Calculated properties

| Crystal | System | Functional | Remark | Result |
|---|---|---|---|---|
| a-InZnO (In:Zn = 5:1) | O atom (bonded to 3 In; to 4 In without the defect; 3.41 Å from the defect) at interstitial H (charge -1; as H on metal; nearest metals In at 1.7 Å, In at 2.5 Å, In at 3.1 Å, In at 3.3 Å and In at 3.4 Å) | LAK on r2SCAN geometries | such values missed their lab check; a learned potential made the glass; usually not the lowest form at this charge; includes a lasting rearrangement of the glass | ¹⁷O NMR quadrupolar coupling parameter C_Q 3.58 MHz |
| amorphous indium gallium zinc oxide with an atomic ratio of In:Ga:Zn = 3:1:2 | O atom (bonded to 1 In and 3 Zn; 3.51 Å from the defect) at interstitial H (charge +1; as a hydroxyl; nearest metals Zn at 2.4 Å, In at 2.5 Å, Zn at 2.7 Å, In at 2.8 Å and Ga at 2.8 Å) | HSE06 on r2SCAN geometries | such values missed their lab check; a learned potential made the glass | ¹⁷O NMR quadrupolar coupling parameter C_Q 2.61 MHz |
| a-GaZnO (Ga:Zn = 2:1) | O atom (bonded to 3 Ga and 1 Zn at 1.86 to 2.13 Å), pristine structure from quench run 6 | r2SCAN with semicore states | such values missed their lab check; a learned potential made the glass | ¹⁷O NMR quadrupolar coupling parameter C_Q 3.99 MHz |
| amorphous indium gallium zinc oxide with an atomic ratio of In:Ga:Zn = 1:3:2 | O atom (bonded to 2 In and 1 Ga; 3.26 Å from the defect) at an O vacancy (charge 0; the missing O was bonded to 1 In, 1 Ga and 2 Zn; nearest metals In at 1.5 Å, Zn at 1.8 Å, Ga at 2.0 Å, Zn at 2.5 Å and Ga at 3.6 Å) | HSE06 on r2SCAN geometries | such values missed their lab check; a learned potential made the glass | ¹⁷O NMR quadrupolar coupling parameter C_Q 5.29 MHz |
| a-InGaO (In:Ga = 1:1) | O atom (bonded to 2 In and 1 Ga at 1.84 to 2.18 Å), pristine structure from quench run 5 | r2SCAN with semicore states | such values missed their lab check; a learned potential made the glass | ¹⁷O NMR quadrupolar coupling parameter C_Q 6.49 MHz |
| a-InGaO (In:Ga = 3:1) | O atom (bonded to 3 In; 2.82 Å from the defect) at interstitial H (charge -1; as a hydroxyl; nearest metals In at 2.5 Å, In at 2.5 Å, In at 2.6 Å, In at 2.8 Å and In at 3.2 Å) | LAK on r2SCAN geometries | such values missed their lab check; a learned potential made the glass; metals trap two of the electrons, and in HSE06 such forms are almost never as stable as charge +1; includes a lasting rearrangement of the glass | ¹⁷O NMR quadrupolar coupling parameter C_Q 3.94 MHz |
| amorphous indium gallium zinc oxide with an atomic ratio of In:Ga:Zn = 2:3:1 | O atom (bonded to 3 In and 1 Zn; to 2 In and 1 Zn without the defect; 3.15 Å from the defect) at interstitial H (charge -1; as H on metal; nearest metals In at 2.0 Å, In at 2.0 Å, Ga at 2.6 Å, Zn at 3.2 Å and In at 3.3 Å) | HSE06 on r2SCAN geometries | such values missed their lab check; a learned potential made the glass; usually not the lowest form at this charge | ¹⁷O NMR quadrupolar coupling parameter C_Q 2.96 MHz |
| amorphous indium gallium zinc oxide with an atomic ratio of In:Ga:Zn = 3:1:1 | O atom (bonded to 4 In at 2.09 to 2.28 Å), pristine structure from quench run 5 | LAK on r2SCAN geometries | such values missed their lab check; a learned potential made the glass | ¹⁷O NMR quadrupolar coupling parameter C_Q -1.20 MHz |
| a-InGaO (In:Ga = 1:5) | O atom (bonded to 1 In and 2 Ga; 3.35 Å from the defect) at an O vacancy (charge +2; the missing O was bonded to 3 Ga; nearest metals Ga at 1.6 Å, Ga at 2.0 Å, Ga at 2.1 Å, In at 2.9 Å and Ga at 3.6 Å) | LAK on r2SCAN geometries | such values missed their lab check; a learned potential made the glass; the sign means little, as η is near 1 | ¹⁷O NMR quadrupolar coupling parameter C_Q 3.47 MHz |
| amorphous indium gallium zinc oxide with an atomic ratio of In:Ga:Zn = 5:1:3 | O atom (bonded to 2 In, 1 Ga and 1 Zn at 1.88 to 2.26 Å), pristine structure from quench run 5 | r2SCAN with semicore states | such values missed their lab check; a learned potential made the glass | ¹⁷O NMR quadrupolar coupling parameter C_Q 3.41 MHz |
| am-In2O3 | O atom (bonded to 3 In at 2.02 to 2.12 Å), pristine structure from quench run 7 | r2SCAN with semicore states | such values missed their lab check; a learned potential made the glass | ¹⁷O NMR quadrupolar coupling parameter C_Q 5.32 MHz |
| amorphous indium gallium zinc oxide with an atomic ratio of In:Ga:Zn = 1:1:4 | O atom (bonded to 2 In and 2 Zn; 2.69 Å from the defect) at interstitial H (charge -1; as H on metal; nearest metals Zn at 1.7 Å, In at 2.0 Å, Zn at 2.8 Å, In at 3.3 Å and Zn at 3.4 Å) | r²SCAN | such values missed their lab check; a learned potential made the glass; usually not the lowest form at this charge | ¹⁷O NMR quadrupolar coupling parameter C_Q 3.05 MHz; electric field gradient asymmetry parameter 0.83 |